compound, case, method, remark, result
the reaction MoCp(CO)2(NO)* → Mo(CO)2(NO)* + (Cp)* on Mo(110) precovered with 11.4 O per nm², 1.75 nm² cell, harmonic transition-state theory on optB88-vdW//rev-vdW-DF2, "the same calculation in rev-vdW-DF2 missed its lab check on clean surfaces' barriers; the layer rearranges into a higher form than its reference, and a lower one may exist; the layer has a lower arrangement that the search missed; may be too fast, as any rise to the separated fragments isn't counted", log₁₀ of the forward rate constant kf (s⁻¹) at 200 °C -21.0; log₁₀ of the forward rate constant kf (s⁻¹) at 300 °C -15.0; log₁₀ of the forward rate constant kf (s⁻¹) at 400 °C -10.8
SiH2Cl2* → SiHCl2* + H* on Co/Si-terminated CoSi(100) with 3.2 Me-amd per nm², "1.56 nm² cell, Me-amd: N,N'-dimethylacetamidinate", harmonic transition-state theory on optB88-vdW//rev-vdW-DF2, "the same calculation in rev-vdW-DF2 missed its lab check on clean surfaces' barriers; it may split as it lands; the layer has a lower arrangement that the search missed; only an estimate, as no saddle converged", log₁₀ of the forward rate constant kf (s⁻¹) at 200 °C 10.1; log₁₀ of the forward rate constant kf (s⁻¹) at 300 °C 10.2; log₁₀ of the forward rate constant kf (s⁻¹) at 400 °C 10.2
reaction Co(Me-amd)2* → Co(CH3NC(CH2)NCH3)(Me-amd)* + H* on Si-terminated CoSi2(111) precovered with 8.1 H per nm², "1.49 nm² cell, Me-amd: N,N'-dimethylacetamidinate", harmonic transition-state theory on RPBE//rev-vdW-DF2, "it may split as it lands; the layer has a lower arrangement that the search missed; may be too fast, as any rise to the separated fragments isn't counted", log₁₀ of the forward rate constant kf (s⁻¹) at 200 °C -4.6; log₁₀ of the forward rate constant kf (s⁻¹) at 300 °C -1.8; log₁₀ of the forward rate constant kf (s⁻¹) at 400 °C 0.2
IrF6* + B* → IrF5* + BF* over Ir(211) at an B precoverage of 3.7 per nm², periodic surface cell of 1.09 square nanometres, harmonic transition-state theory on r2SCAN+rVV10//rev-vdW-DF2, "the same calculation in rev-vdW-DF2 missed its lab check on clean surfaces' barriers; the barrier may be too high, as the path starts above the reactants' lowest state; may be too fast, as any rise to the separated fragments isn't counted", "common logarithm of the rate constant of the forward reaction in s⁻¹ per site, at 200 °C and unit coverages 4.4; common logarithm of the rate constant of the forward reaction in s⁻¹ per site, at 300 °C and unit coverages 5.8; common logarithm of the rate constant of the forward reaction in s⁻¹ per site, at 400 °C and unit coverages 6.8"
elementary step CH3CH2I* → CH2CH2I* + H* on Ru(0001) precovered with 1.9 cyclopentadienyl groups per nm², periodic surface cell of 1.59 square nanometres, harmonic transition-state theory on RPBE//rev-vdW-DF2, "the saddle is mainly another motion than the bond's breaking; may be too fast, as any rise to the separated fragments isn't counted; a reactant or product has no intact minimum; further bonds break past the saddle", log₁₀ of the forward rate constant kf (s⁻¹) at 200 °C 11.3; log₁₀ of the forward rate constant kf (s⁻¹) at 300 °C 11.6; log₁₀ of the forward rate constant kf (s⁻¹) at 400 °C 11.9
Si2Cl6(ads) → SiCl2SiCl3(ads) + Cl(ads) on iPr-dad-precovered (0.6 nm⁻²) Ni/Si-terminated NiSi(111), "1.54 nm² cell, iPr-dad: 1,4-diisopropyl-1,4-diazabutadiene", harmonic transition-state theory on RPBE//rev-vdW-DF2, "may be too fast, as any rise to the separated fragments isn't counted; the reactant is unbound in this method, so this means little", log₁₀ of the forward rate constant kf (s⁻¹) at 200 °C 1.7; log₁₀ of the forward rate constant kf (s⁻¹) at 300 °C 3.6; log₁₀ of the forward rate constant kf (s⁻¹) at 400 °C 5.0
N2* dissociation to 2 N* on Rh(100), -, harmonic transition-state theory on RPBE//rev-vdW-DF2, -, "log₁₀ of the forward rate constant kf (s⁻¹) at 200 °C -0.7; log₁₀ of the forward rate constant kf (s⁻¹) at 300 °C 1.7; log₁₀ of the forward rate constant kf (s⁻¹) at 400 °C 3.4; log10 of the reverse rate constant in s⁻¹ at 300 °C, per site at unit coverages -2.2; log₁₀ of the surface reaction probability per collision from the gas phase at 300 °C -16.0"
the reaction Ni(tmeda)Cl2* → Ni(CH3N(CH2)CH2CH2N(CH3)CH3)Cl2* + H* on Al-terminated NiAl(100), tmeda: tetramethylethylenediamine, harmonic transition-state theory on rev-vdW-DF2, "this method missed its lab check on barriers; the program warned about an electronic state; the barrier may be far too high, as the path may not begin at the reactant's lowest pose; it probably has a faster way to split", "log₁₀ of the forward rate constant kf (s⁻¹) at 200 °C -1.0; log₁₀ of the forward rate constant kf (s⁻¹) at 300 °C 1.8; log₁₀ of the forward rate constant kf (s⁻¹) at 400 °C 3.7; log10 of the reverse rate constant in s⁻¹ at 300 °C, per site at unit coverages -6.5; log₁₀ of the surface reaction probability per collision from the gas phase at 300 °C 0.0"